Simulation summary

Task: estimate the DD-r2SCAN result for Ir substituting for Si (Ir_{Si}) in beta-Si₃N₄ (net magnetization 1 μB (q = -2), 0 μB (q = -3), metastable geometry for q = -2) (remark: the spin is unsure).
Answer: ε(2-/3-) − Ev 4.95 eV and Ec − ε(2-/3-) 2.00 eV

Task: estimate the DD-RSH-CAM result for P at an interstitial site (Pᵢ) in zinc-blende SiC (remark: a lower state may be missing; an unsure finite-size correction; the guest may have taken a host atom's site; this method missed its lab check).
Answer: ε(5+/3+) − Ev 0.71 eV and Ec − ε(5+/3+) 1.73 eV

Task: estimate the r2SCAN+rVV10 result for Os on Mo's site in free-standing monolayer 2H-MoSe2 (remark: such values missed their lab check).
Answer: ε(0/-) − Ev 1.67 eV, Ec − ε(0/-) -0.10 eV and charge-state transition energy E(0/-1) on the absolute vacuum scale -3.91 eV

Task: estimate the r2SCAN meta-GGA result for Rh substituting for Hf (Rh_{Hf}) in monoclinic HfO₂ (μ_tot(q = 0) = 1 μB, μ_tot(q = -1) = 0 μB) (remark: this method missed its lab check).
Answer: ε(0/-) − Ev 1.33 eV and Ec − ε(0/-) 3.26 eV

Q: What does rev-vdW-DF2 give for rhodium atom replacing tungsten in a free-standing 2H-WSe₂ monolayer (remark: such values missed their lab check)?
A: The ε(2+/+) − Ev is -0.56 eV, the Ec − ε(2+/+) is 2.16 eV, the charge-state transition energy E(+2/+1) on the absolute vacuum scale is -5.87 eV, the ε(+/0) − Ev is 0.45 eV, the Ec − ε(+/0) is 1.15 eV and the charge-state transition energy E(+1/0) on the absolute vacuum scale is -4.87 eV.

Q: What does r2SCAN meta-GGA give for a complex of a Si interstitial and a B substitutional (Siᵢ–B_{Si}) in diamond cubic Si (most favourable atomic arrangement for each defect charge)?
A: The ε(+/-) − Ev is 0.63 eV, the ∂(ε(+1/-1) − E_VBM)/∂P is 13 meV/GPa and the pressure coefficient of the (+1/-1) transition level relative to the conduction band, as depth below the CBM is -31 meV/GPa.

Q: What does DD-RSH-CAM give for Ce substituting for Zr (Ce_{Zr}) in ferroelectric orthorhombic ZrO₂ (remark: less sure for a partly filled d or f shell; the carriers may be the host's own; a charge may not be stable; not checked against measurements)?
A: The ε(2+/0) − Ev is 1.41 eV, the Ec − ε(2+/0) is 5.06 eV, the ε(-/3-) − Ev is 5.91 eV and the Ec − ε(-/3-) is 0.56 eV.

Task: estimate the r2SCAN meta-GGA result for Ir substituting for Si (Ir_{Si}) in alpha-quartz SiO₂ (space group P3₂21, trigonal) (μ_tot(q = -3) = 2 μB, μ_tot(q = -4) = 1 μB) (remark: the spin is unsure; an unsure charge correction; this method missed its lab check).
Answer: ε(3-/4-) − Ev 6.55 eV and Ec − ε(3-/4-) 0.05 eV